Crystal; Case; Method; Remark; Shortest bond from adsorbate Cl to surface Al [Å]; Largest change in Si-Cl bond length on adsorption [Å]
SiCl4 adsorbed on fluorinated α-Al2O3(1-102), with 8.2 terminal F and 8.2 bridging F per nm²; coverage 0.82 per nm², intact; r2SCAN+rVV10; "the surface is metastable, as it has a lower form; at best metastable, as a reacted form is lower in r2SCAN+rVV10"; 2.35; 0.150